Simulation summary

monoclinic ZrO<sub>2</sub>, yttrium-germanium pair (Y<sub>Zr</sub>–Ge<sub>Zr</sub>), charge 0, spin 1/2, about C1 symmetry, nucleus: O with 3 Zr at 2.12 to 2.18 Å and 1 O at 2.20 Å, with the most spin | r²SCAN on HSE06 geometries (remark: a lower, rearranged state exists) | ¹⁷O quadrupole coupling constant: -7.38 MHz | spin density integrated over the atom's Voronoi cell: 0.503 electrons
hydroxylated α-Al2O3(1-102), with 4.1 terminal OH and 4.1 bridging OH per nm², band of the bend of OH bonded to three Al (the 3rd highest in wavenumber of 4 such; one mode per cell) at the reacting site after the step O-H* + SiMe3(NMe2) → O-SiMe3* + HNMe2, 1.2 nm² cell | rev-vdW-DF2 (remark: such values missed their lab check in r2SCAN+rVV10; the product may have lower forms) | harmonic vibrational wavenumber ν̃: 1090 cm-1
reaction AlH(CH<sub>3</sub>)<sub>2</sub>Cl* → AlH(CH<sub>3</sub>)Cl* + CH<sub>3</sub>* on Al/Cu-terminated η2-CuAl(001) (axes b < c < a) | optB88-vdW//rev-vdW-DF2 (remark: this method puts whole depositions too far uphill) | energy change of the surface reaction, each species adsorbed on its own: -0.34 eV
Na interstitial near the amorphous SiO<sub>2</sub>/amorphous InGaZnO<sub>4</sub> interface, 1.7 Å into the amorphous SiO2 from interface 2, bonded to 5 O at charge +1, Fermi level at the VBM of amorphous InGaZnO4, against bcc Na | r²SCAN (remark: one site in one model; not checked against measurements) | formation energy (q = +1): -4.15 eV
non-crystalline In–Ga–Zn oxide with [In]:[Ga]:[Zn] = 2:1:1, O atom (bonded to 1 In and 2 Ga; 1.94 Å from the defect) at interstitial H (charge -1; as a hydroxyl; nearest metals Zn at 2.6 Å, Ga at 2.7 Å, In at 2.7 Å, In at 2.7 Å and Zn at 3.1 Å) | LAK on r²SCAN geometries (remark: such values missed their lab check; a learned potential made the glass; it may ionize in a larger cell; metals trap two of the electrons, and in HSE06 such forms are almost never as stable as charge +1) | electric quadrupole coupling constant C_Q of the O-17 nucleus: 4.94 MHz
molybdenum (110) with 0.5 monolayer of adsorbed oxygen in threefold hollow sites, forming a (2×1) superstructure, one impact of a neutral 25 eV Ar atom, θ<sub>i</sub> = 0°, aim point 0.1 Å off the centre of the largest gap between the top atoms, impact parameters 1.57 Å to Mo (0.1 Å below the top) and 1.60 Å to Mo (0.1 Å below the top), T = 0 K, at the instant of maximum force on the projectile | PBEsol on r²SCAN geometries (remark: not checked against measurements; one trajectory, not a mean) | E<sub>pot</sub> − E<sub>pot</sub>(slab at rest, projectile at ∞): 12.90 eV
α-cristobalite SiO2(101) with 4.9 single silanols per nm², band of the C-C stretch of CH3 bonded to C (mixed with the N-C stretch of CH2 bonded to C and N; rock of CH3 bonded to C; the lower in wavenumber of 2 such; one mode per cell) at the reacting site before the step O-Hf(NEtMe)(OH)2* + H2O → O-Hf(OH)3* + HNEtMe (earlier: Hf(NEtMe)4 binds at O-H and loses NEtMe as HNEtMe, then H2O replaces the grafted group's NEtMe with OH, releasing HNEtMe (twice)), 1.6 nm² cell | rev-vdW-DF2 | d<sub>avg</sub> of the bonds involved in the stretching mode: 1.531 Å
bare RuAl (110) substrate, surface Al atom (bonded to 6 Ru and 3 Al, and to 2 C of the adsorbate; 0.2 Å below the adsorbate-free surface's top heavy atom) beside intact adsorbed RuCp2, θ = 1.00 nm⁻² | r²SCAN ΔSCF on r²SCAN+rVV10 geometries (remark: its lab check passed, but had no case like this; partly dissociated, with a bond stretched by over 18%; at best metastable, as a reacted form is lower) | ΔBE(Al 2p3/2) vs. the substrate peak: 0.39 eV | initial-state contribution to the Al 2p3/2 core-level shift relative to the substrate peak: 0.41 eV | screening component of the substrate-referenced aluminum 2p3/2 binding-energy shift: -0.02 eV
one F atom on an unsupported h-BN monolayer with a 21.8° misorientation tilt boundary of five- and seven-membered rings bearing N–N bonds, incident from the upper side and resting where it lands, relaxed defect with inequivalent faces | HSE06-D3(BJ) on r²SCAN+rVV10 geometries | M<sub>tot</sub> (spin): 1 μ_B
H-covered Si(110) with one adatom bound to each topmost Si, etch step (*Si)(*SiH)2SiH + F2(g) → (*Si)(*SiH)SiHF + *SiHF (F2 breaking the Si-Si chain bond), 1.25 nm² supercell | r²SCAN+rVV10 (remark: the molecule's second half may instead land elsewhere or escape) | minimum of the two new Si-F bond lengths in the product: 1.62 Å | d(Si-F) of the newly formed bond in the product, longer of two: 1.62 Å
amorphous Y2O3, reaction Y-O + NH3 → Y-NH2 + H-O of one molecule with one Y-O bond, at one 2.19 Å bond picked for a low transition state, with the attacked Y bonded to 6 O, and the leaving O to 3 Y at angles of 113° and 124° to the bond | PBE0-D3(BJ) on r²SCAN+rVV10 geometries (remark: a learned potential made the glass) | calculated gamma-point energy gap of the simulation cell before exposure to the molecule: 5.98 eV | calculated supercell band gap at Γ with the unreacted molecule nearby: 5.90 eV
the gas-phase abstraction IrCl(CO)3 + SiCl3 → Ir(CO)3 + SiCl4 | PW6B95-D3(BJ)//ωB97X-D3(BJ) (remark: the same calculation in ωB97M-V missed its lab check on transition metals' reaction enthalpies; strong spin-orbit coupling is left out) | enthalpy of reaction at 298 K: -67.0 kJ/mol
RuOF₄* dissociation to RuF₄* + O* on Zn/Ru(0001) with 15.7 Zn atoms/nm², 1.02 nm² cell | harmonic transition-state theory on rev-vdW-DF2 (remark: this method missed its lab check on clean surfaces' barriers; the barrier may be far too high, as the path may not begin at the reactant's lowest pose; may be too fast, as any rise to the separated fragments isn't counted) | log10 of the fraction of gas-phase collisions with the surface that lead to reaction at 300 °C: 0.0
a-InGaO (In:Ga = 1:2), O atom (bonded to 1 In and 2 Ga; 3.85 Å from the defect) at an O vacancy (charge +2; the missing O was bonded to 1 In and 2 Ga; nearest metals Ga at 1.7 Å, Ga at 2.0 Å, In at 2.5 Å, Ga at 3.0 Å and Ga at 3.0 Å) | r²SCAN (remark: such values missed their lab check; a learned potential made the glass) | electric quadrupole coupling constant C_Q of the O-17 nucleus: 5.42 MHz | quadrupole asymmetry parameter η: 0.74
cristobalite-like GeSe2 (I-42d), Nb on Ge's site, with the pure elements as reservoirs | r²SCAN+rVV10 with HSE06 band edges (remark: not checked against measurements) | formation energy with the Fermi level at midgap: -0.60 eV | most stable charge state with the Fermi level at midgap: 0.00 e
the gas-phase abstraction SnCl2 + CH3 → SnCl + CH3Cl | CCSD(T)//ωB97X-D3(BJ) | enthalpy of reaction at 298 K: 50.9 kJ/mol
reaction Rh(CH2CHCH2)(CO)2* → Rh(CO)2* + CH2CHCH2* on Si-terminated MnP-type RhSi(011) (axes b < a < c) precovered with 7.6 I per nm², 1.58 nm² surface supercell | r²SCAN+rVV10//rev-vdW-DF2 (remark: the same calculation in rev-vdW-DF2 missed its lab check on clean surfaces' barriers; the surface itself rearranges; the layer rearranges into a higher form than its reference, and a lower one may exist; only an estimate, as no saddle converged; it binds differently on the clean surface) | transition-state destabilisation relative to the clean surface, both energies referenced to the gas (positive = less stable): 5.02 eV
zinc-blende GaP, gold at the gallium position (Au<sub>Ga</sub>), charge +1, spin 3/2, about Td symmetry, nucleus: Ga with 4 P at 2.36 Å, 9.44 Å from the atom with the most spin, mean of 4 alike | HSE (remark: the ground state is unsure; the isotropic part lacks core polarization) | Fermi contact term for ⁶⁹Ga: -1.16 MHz | b(⁶⁹Ga) (axial hf term, A∥ = a + 2b): 0.02 MHz
amorphous-phase Ga<sub>2</sub>O<sub>3</sub>, O atom (bonded to 3 Ga; 2.36 Å from the defect) at an O vacancy (charge +2; the missing O was bonded to 3 Ga; nearest metals Ga at 1.9 Å, Ga at 2.1 Å, Ga at 2.4 Å, Ga at 3.5 Å and Ga at 3.5 Å) | LAK on r²SCAN geometries (remark: such values missed their lab check; a learned potential made the glass) | electric quadrupole coupling constant C_Q of the O-17 nucleus: -3.82 MHz
perovskite (SrTiO<sub>3</sub>)_8 containing 1 Sr-site Ba and 1 Ti-site Hf, one quasi-random cell, stress-free, space group R3, pseudocubic axes a ≤ b ≤ c | PBEsol on r²SCAN+rVV10 geometries (remark: not checked against measurements) | mean Z*<sub>aa</sub>(Ti): 6.63 e | average Ti Born charge Z* parallel to b: 6.63 e | avg. Ti Born effective charge (BEC, cc component): 6.63 e | mean Z*<sub>aa</sub>(Hf): 6.52 e | average Hf Born charge Z* parallel to b: 6.52 e | avg. Hf Born effective charge (BEC, cc component): 6.52 e
W-on-Hf substitution near the interface between an amorphous HfO<sub>2</sub> overlayer and a WS<sub>2</sub> monolayer, interface 1, depth 2.2 Å into a-HfO<sub>2</sub>, 7 oxygen neighbors | HSE06+D3(BJ) (remark: one site in one model; the defect moves or rebonds away from this site) | net spin polarization N↑ − N↓ in charge state -2: 0.00 μ_B | shortest bond length of the W atom, to H, charge state -2: 1.734 Å | IAO charge of the W atom, charge state -2: 1.37 e | Hirshfeld spin population of the most spin-polarized atom, W, charge state -2: 0.21 μ_B
non-crystalline In–Ga–Zn oxide with [In]:[Ga]:[Zn] = 2:3:1, O atom (bonded to 1 In and 2 Ga; 3.09 Å from the defect) at interstitial H (charge +1; as a hydroxyl; nearest metals Ga at 2.5 Å, In at 2.6 Å, Ga at 2.7 Å, In at 2.9 Å and Ga at 2.9 Å) | r²SCAN (remark: not checked against measurements; a learned potential made the glass; without the cell's charged background, about 0.2 eV higher per unit of positive charge; with the core hole its sign may differ) | ΔE<sub>B</sub>(O 1s, initial state) with respect to the pristine-film O average: -0.10 eV | change in the atom's initial-state O 1s binding energy on introducing the defect: 0.22 eV
monoclinic HfO2 (P21/c), C on O's site next to S on O's site, charge +1, spin 1/2, on the O site with 3 Hf at a mean 2.08 Å and the O site with 3 Hf at a mean 2.08 Å, about C1 symmetry, nucleus: O with 3 Hf at 2.04 to 2.27 Å, 2.71 Å from the atom with the most spin | HSE | p-orbital spin population in the atom's PAW sphere: 0.024 electrons
parallel bilayer of GaSe-type AlSe on GaSe in AbbA AbbA stacking, site order bottom to top, uppercase = anion, coherently strained layers | HSE06-D3(BJ) on r²SCAN+rVV10 geometries (remark: not checked against measurements; sensitive to the layer spacing, which this method didn't relax) | relative energy with respect to AbbA BccB stacking: 97.90 meV per unit cell